First-principles data

| compound | symmetry | method | remark | result |
|---|---|---|---|---|
| Li5Cl4F | R-3m, rhombohedral | HSE06 | without LO-TO splitting | highest Γ-point phonon frequency 447 cm⁻¹ |
| Ta2NbTi3C3 | P3m1, trigonal | PET-OMat-S (machine-learned potential) | - | shear modulus (VRH average) 73.79 GPa; modulus of elasticity (Hill average) 194.2 GPa; C11 361.8 GPa; C12 89.07 GPa; C13 85.19 GPa; C33 343.8 GPa |